1. sphalerite (zinc sulfide), (110) surface plane, slab thickness = 11.6 Å: PBE surface energy 0.42 J m⁻²
2. monoclinic copper germanium selenide (Cc), (010) surface plane, slab thickness = 11.8 Å: SevenNet-0 (machine-learned potential) surface energy 0.28 J m⁻²
3. Si3CGe2 (I-4m2), (100) surface, 7.3 Å film: PBE surface energy 0.88 J m⁻²
4. orthorhombic ZrPtSi2 (Pmn21), (100) surface plane, slab thickness = 6.1 Å: rev-vdW-DF2 (remark: doubtful: it includes the strain energy of another functional's geometry) surface energy 1.43 J m⁻²
5. rhombohedral ordered PbS0.75Se0.25 (R-3m), (10-10) surface plane, slab thickness = 6.2 Å: LDA (remark: doubtful: it includes the strain energy of another functional's geometry) surface energy 0.55 J m⁻²
6. cubic FeGa (Pm-3m), (110) surface plane, slab thickness = 8.1 Å: PBEsol surface energy 1.48 J m⁻²
7. monoclinic Mg4Ni3 (C2/m), (001) surface plane, slab thickness = 5.3 Å: PBEsol surface energy 1.29 J m⁻²
8. L10 NiFe, (101) surface plane, slab thickness = 8.2 Å: revPBE (remark: doubtful: it includes the strain energy of another functional's geometry) surface energy 1.97 J m⁻²
9. TaNbN2 (Cmc21), (110) surface, 4.1 Å film: vdW-DF-cx (remark: doubtful: it includes the strain energy of another functional's geometry) surface energy 3.32 J m⁻²
10. trigonal ordered Ta0.5Nb0.5C (P-3m1), (10-10) surface plane, slab thickness = 13.5 Å: PBE (remark: doubtful: it includes the strain energy of another functional's geometry) surface energy 2.03 J m⁻²
11. L12 TaCo3 (Pm-3m), (111) surface plane, slab thickness = 6.2 Å: PBE (remark: doubtful: it includes the strain energy of another functional's geometry) surface energy 2.75 J m⁻²
12. rhombohedral ordered Zr0.5Ti0.5Ge (R-3m), (11-20) surface plane, slab thickness = 5.7 Å: revPBE (remark: doubtful: it includes the strain energy of another functional's geometry) surface energy 1.64 J m⁻²